Calculated properties

According to LAK on r²SCAN geometries, a Zn atom (neighbours O at 1.94, 1.96, 1.97 and 2.13 Å; nearest metal Ga at 2.79 Å; 2.54 Å from the defect) at interstitial H (charge +1; as a hydroxyl; nearest metals Zn at 2.5 Å, Zn at 2.5 Å, Zn at 2.5 Å, In at 2.6 Å and Zn at 3.1 Å) in amorphous In-Ga-Zn oxide (In:Ga:Zn = 1:3:6) (remark: such values missed their lab check; a learned potential made the glass) has a ⁶⁷Zn NQCC (C_Q) of 23.8 MHz and a η (EFG) of 0.28.
At the LAK on r²SCAN geometries level, a Zn atom (neighbours O at 1.98, 1.99 and 2.01 Å; H at 1.73 Å; nearest metal Ga at 3.13 Å; 1.73 Å from the defect) at interstitial H (charge -1; as H on metal; nearest metals Zn at 1.7 Å, Zn at 1.8 Å, Zn at 3.5 Å, Ga at 3.6 Å and In at 3.7 Å) in low-density a-InGaZnO4 model with ρ = 5.24 g·cm⁻³ (remark: such values missed their lab check; a learned potential made the glass; usually not the lowest form at this charge; includes a lasting rearrangement of the glass) shows a ⁶⁷Zn NQCC (C_Q) of -8.6 MHz and a η (EFG) of 0.21.
According to LAK on r²SCAN geometries, a Zn atom (bonded to 4 O; 3.41 Å from the defect) at an O vacancy (charge 0; the missing O was bonded to 3 Ga; nearest metals Ga at 1.6 Å, Ga at 1.6 Å, Ga at 2.4 Å, Ga at 3.2 Å and Zn at 3.4 Å) in amorphous multicomponent oxide with In, Ga and Zn cations in a mole ratio of 1:2:1 (remark: such values missed their lab check; a learned potential made the glass) has a ⁶⁷Zn NQCC (C_Q) of -14.6 MHz.
At the LAK on r²SCAN geometries level, a Zn atom (bonded to 5 O; to 4 O without the defect; 2.65 Å from the defect) at interstitial H (charge -1; as a hydroxyl; nearest metals In at 2.5 Å, Zn at 2.7 Å, Zn at 2.7 Å, Zn at 2.7 Å and Zn at 2.7 Å) in amorphous In-Ga-Zn oxide (In:Ga:Zn = 1:1:4) (remark: such values missed their lab check; a learned potential made the glass; metals trap two of the electrons, and in HSE06 such forms are almost never as stable as charge +1; includes a lasting rearrangement of the glass; the sign means little, as η is near 1) shows a ⁶⁷Zn NQCC (C_Q) of 17.7 MHz.
At the HSE06 on r²SCAN geometries level, a Zn atom (bonded to 4 O; to 5 O without the defect; 3.64 Å from the defect) at an O vacancy (charge 0; the missing O was bonded to 3 In and 2 Zn; nearest metals In at 1.5 Å, Zn at 2.2 Å, Zn at 2.3 Å, In at 2.6 Å and In at 2.6 Å) in amorphous indium-zinc oxide (1:5 In:Zn) (remark: such values missed their lab check; a learned potential made the glass) shows a ⁶⁷Zn NQCC (C_Q) of 27.1 MHz.
At the LAK on r²SCAN geometries level, a Zn atom (bonded to 4 O at 1.91 to 2.07 Å) in amorphous gallium-zinc oxide (1:5 Ga:Zn) (defect-free, quenched sample 2) (remark: such values missed their lab check; a learned potential made the glass) shows a ⁶⁷Zn NQCC (C_Q) of -21.5 MHz.
According to DFT-r2SCAN, a Zn atom (bonded to 4 O at 1.93 to 2.10 Å) in amorphous indium-zinc oxide (1:3 In:Zn) (defect-free, quenched sample 4) (remark: such values missed their lab check; a learned potential made the glass) has a ⁶⁷Zn NQCC (C_Q) of -21.1 MHz and a η (EFG) of 0.71.
According to DFT-r2SCAN, a Zn atom (bonded to 4 O; 2.88 Å from the defect) at interstitial H (charge -1; as a hydroxyl; nearest metals Zn at 2.4 Å, Zn at 2.6 Å, Zn at 2.7 Å, Zn at 2.7 Å and Zn at 2.9 Å) in amorphous In-Zn oxide (In:Zn = 1:1) (remark: such values missed their lab check; a learned potential made the glass; it may ionize in a larger cell; metals trap two of the electrons, and in HSE06 such forms are almost never as stable as charge +1; includes a lasting rearrangement of the glass) has a ⁶⁷Zn NQCC (C_Q) of -16.0 MHz and a η (EFG) of 0.76.